- Cu2Ge3O8 [C2/m]: r²SCAN+U E above hull 61 meV per atom, ρ 5.87 g/cm³
- Pd2Cu3 [C2/m]: r²SCAN CIELAB lightness L* 82, redness (a*) 1, CIE b* 6, chroma C* 6
- Y2NiGa3 [Pmm2]: r²SCAN C44 53.6 GPa, C55 57.3 GPa, C66 61.4 GPa
- KBa3US6 [R-3c]: r²SCAN+rVV10 E above hull 0.0 meV per atom, crystal binding energy relative to isolated atoms 5.08 eV per atom, ρ 4.60 g/cm³, energy of formation including the spin-orbit interaction -2.172 eV per atom